Simulation summary

When a film of strontium bismuth tantalate (100) on copper(I) bromide (100) is calculated with r²SCAN+rVV10, the work of separation W_sep is 0.80 J/m², the d_min (film–substrate) is 1.94 angstrom and the interfacial dipole energy is -0.33 eV.

When an a-Hf0.6Si0.4O1.71N0.19 gate dielectric on 4H-SiC is calculated with dielectric-dependent PBE0 (remark: a learned potential made the glass), the calculated insulator band gap is 6.344 eV.

We ran HSE06 + SOC on GaAs/GaAs0.5625P0.25Sb0.1875 on GaAs(001) and found that its conduction band discontinuity ΔEc (positive if higher in the second layer) is 0.132 eV, its valence band discontinuity ΔEv (positive if higher in the first layer) is -0.168 eV, its calculated Eg(first layer) is 1.304 eV and its calculated Eg(second layer) is 1.268 eV.

When NiSi(100) film on Si(111) substrate, Sc on the Ni site at the interface (1.3×10¹⁴ per cm²) is calculated with HSE (remark: another sort of site lies lower; an idealized interface; the same calculation in r2SCAN failed its lab check), the ΔΦBn (doped − undoped) is 0.08 eV.